We ran HSE06 on r2SCAN geometries on an O atom (bonded to 1 In, 1 Ga and 1 Zn at 1.84 to 2.09 Å) in amorphous InGaZnO4 (defect-free, quenched sample 2) (remark: such values missed their lab check; a learned potential made the glass) and found that its ¹⁷O quadrupolar coupling constant C_Q is 4.20 MHz.
When cyclo-C(CH2)CHCHCHCH adsorbed on Ir(211) is calculated with RPBE//rev-vdW-DF2 (remark: the same calculation in rev-vdW-DF2 missed its lab check on binding energies), the harmonic Gibbs free energy of adsorption at 10 Pa and 200 °C is -1.02 eV, the harmonic Gibbs free energy of adsorption at 10 Pa and 300 °C is -0.72 eV and the harmonic Gibbs free energy of adsorption at 10 Pa and 400 °C is -0.43 eV.
We ran rev-vdW-DF2 on r2SCAN+rVV10 geometries on one HF molecule in a-Si:H (10% H, H12Si108 cell) (bottleneck of one simulation box, all-Si ring of size 16, nearest atom of the unperturbed glass 1.39 Å from the center, minimum guest–host separation r(H···H) = 1.22 Å) (remark: not checked against measurements; a learned potential made the glass; for the intact gas, which may also react with the glass) and found that its activation energy for permeation, from the gas phase to the top of the easiest path through the glass is 0.75 eV and its migration barrier from the lowest-energy site to the highest saddle point on the most favorable path through the glass is 1.01 eV.
We ran DFT-r2SCAN on intermetallic NaTl in P6_3/mmc (r²SCAN geometry) and found that its (ρ₀λ)_a, constant mean free path is 42.6 ×10⁻¹⁶ Ω m², its ρλ along the c axis at constant λ is 280 ×10⁻¹⁶ Ω m² and its ρ×λ figure of merit (constant mean free path, from the isotropic average of the conductivity tensor) is 59.3 ×10⁻¹⁶ Ω m².
We ran ωB97X-D3(BJ) on gaseous Ta(NtBu)H (name: (tert-butylimido)hydridotantalum) (remark: a ground state's spin is unsure; lacks the spin-orbit correction) and found that its zero-point energy EZP is 3.602 eV.
We ran r2SCAN+rVV10 with HSE06 band edges on the point defect P_Te in 2H-MoTe2 (remark: this method missed its lab check) and found that its (0/1-) thermodynamic transition level above the valence band edge is 0.27 eV and its (0/1-) thermodynamic transition level below the conduction band edge is 0.92 eV.
When a gain peak (mostly the O-H stretch of weakly hydrogen-bonded OH bonded to Si; the higher in wavenumber of 2 such) in the infrared difference spectrum (after less before, reacting groups only, field normal to the surface, 20 cm-1 line width) of the step O-H* + HfCl4 → O-HfCl3* + HCl on amorphous SiO2 with a surface OH density of 4.1 nm⁻² (cell area 1.5 nm²) is calculated with r2SCAN+rVV10 (remark: not checked against measurements; one small patch, and a learned potential made the glass; the product may have lower forms), the integrated absorption intensity A gained per cell, as for one IR line of equal height is 110 km/mol.
We ran r2SCAN-D4//ωB97X-D3(BJ) on the gas-phase dissociation i-C4H10 → tBu + H (parent molecule: isobutane) (remark: not checked against measurements) and found that its ΔE_diss(0 K) is 3.78 eV.
When the reaction O-[C4H12NSi]* + Hf(OtBu)4 → O-Hf(OtBu)3* + [C4H12NSi]OtBu (Hf(OtBu)4 = tetrakis(tert-butoxo)hafnium) at a full inhibitor layer of bis(dimethylamino)dimethylsilane (bound by SiMe2(NMe2)2 + H* → SiC4H12N* + C2H7N; 1.7 per nm²) on a-HfO2 (6.7 OH/nm²) (1.19 nm² supercell) is calculated with ωB97M-V//r2SCAN+rVV10 (remark: not checked against measurements; one patch of a glass that a learned potential made), the reaction energy before product desorption, relative to the separated reactants is -0.57 eV.
When a freestanding ZrO2 membrane with (101) faces and 8 cation layers, derived from the polar oIII polymorph (Pca2_1) (polar c axis, +3% in-plane biaxial strain, unpassivated) is calculated with HSE06 on r2SCAN+rVV10 geometries (remark: not checked against measurements; includes the effect of the field from its faces' net charge; it may have no barrier to the lower form; only metastable), the slab excess energy over the equally strained bulk, divided by the combined area of both faces is 1.505 J m-2 and the energy relative to the unstrained bulk monoclinic (P21/c) phase is 588.3 meV per cation.
When the product complex of the gas-phase silylation Rh(C2H4)2Cp + SiH4 → Rh(C2H4)2(SiH3) + CpH (singlet) is calculated with ωB97M-V//ωB97X-D3(BJ) (remark: not checked against measurements), the H(298 K) − ΣH(free reactants, 298 K) is 3.5 kJ/mol.
When one Ti atom on free-standing monolayer h-BN with a divacancy is calculated with rev-vdW-DF2 on r2SCAN+rVV10 geometries (remark: the same calculation in r2SCAN+rVV10 missed its lab check), the binding energy at the most stable site, relative to the free atom (positive = bound) is 8.79 eV, the ETS − E_free atom for penetration through the sheet is -8.15 eV, the energy relative to an adatom on the pristine sheet at its deepest site is -7.88 eV and the energy change from an adatom on the pristine sheet to the transition state for crossing the sheet is -7.24 eV.